DFT results

At the r2SCAN level, IrIn₃ intermetallic in P4₂/mnm shows a density ρ of 9.91 g/cm³, an E_compound − E_competing phases of -21 meV/atom, a cohesive energy of the solid of 3.85 eV atom⁻¹ and a N(EF) of 0.19 per eV per atom.

According to r2SCAN+rVV10, KNbB₂O₆ in Pmn2₁ has a density ρ of 3.13 g/cm³, an E_compound − E_competing phases of 28 meV/atom and a cohesive energy of the solid of 6.46 eV atom⁻¹.

Experimentally, AgCrO2 (R-3m) has a density of 6850 kg/m³. At the r2SCAN+U level, delafossite AgCrO₂ in R3̄m shows a density ρ of 6.63 g/cm³ and an E_compound − E_competing phases of -78 meV/atom.

At the r2SCAN level, InPb₂Bi intermetallic in P4/mmm shows a density ρ of 10.03 g/cm³, an E_compound − E_competing phases of 78 meV/atom, a cohesive energy of the solid of 2.54 eV atom⁻¹ and a N(EF) of 0.40 per eV per atom.

According to r2SCAN, CaMgTi2O6 in P42mc has a density ρ of 4.03 g/cm³, an E_compound − E_competing phases of 29 meV/atom and a cohesive energy of the solid of 6.34 eV atom⁻¹.

According to r2SCAN+rVV10, BeNF₇ in Cmc2₁ has a density ρ of 2.42 g/cm³, an E_compound − E_competing phases of 16 meV/atom and a cohesive energy of the solid of 3.07 eV atom⁻¹.

According to r2SCAN, Mo₂Sb₃BO₁₂ in C2/c has a density ρ of 5.41 g/cm³, an E_compound − E_competing phases of 118 meV/atom and a cohesive energy of the solid of 5.06 eV atom⁻¹.

At the r2SCAN level, Li2PoF6 in P-31m shows a density ρ of 5.28 g/cm³ and a cohesive energy of the solid of 3.91 eV atom⁻¹.

At the r2SCAN level, As₈O₁₁ in P1 shows a density ρ of 3.90 g/cm³ and a cohesive energy of the solid of 4.03 eV atom⁻¹.

According to r2SCAN+rVV10, CsAgMgTe₂ (cesium silver magnesium telluride) in P2₁/c has a density ρ of 5.27 g/cm³, an E_compound − E_competing phases of 58 meV/atom and a cohesive energy of the solid of 3.04 eV atom⁻¹.

According to PBEsol, CaScIr₅P₂ (calcium scandium iridium phosphide) in P4/mmm has a density ρ of 13.40 g/cm³ and a N(EF) of 0.43 per eV per atom.

According to r2SCAN, Al4CS4 in I-4 has a density ρ of 2.49 g/cm³, an E_compound − E_competing phases of -55 meV/atom and a cohesive energy of the solid of 4.82 eV atom⁻¹.

At the r2SCAN+rVV10 level, TlNbS₃ (thallium niobium sulfide) in Pnma shows a density ρ of 5.71 g/cm³, an E_compound − E_competing phases of 1 meV/atom and a cohesive energy of the solid of 4.59 eV atom⁻¹.

According to r2SCAN+rVV10, Hg₃PClF₅ in Cm has a density ρ of 7.17 g/cm³, an E_compound − E_competing phases of 66 meV/atom, a cohesive energy of the solid of 2.93 eV atom⁻¹ and a N(EF) of 0.07 per eV per atom.

According to r2SCAN+rVV10, LaPS in Pnma has a density ρ of 4.85 g/cm³, an E_compound − E_competing phases of -70 meV/atom and a cohesive energy of the solid of 5.54 eV atom⁻¹.

According to r2SCAN, K₂PdSe₂ (potassium palladium selenide) in Immm has a density ρ of 4.20 g/cm³, an E_compound − E_competing phases of -54 meV/atom and a cohesive energy of the solid of 3.23 eV atom⁻¹.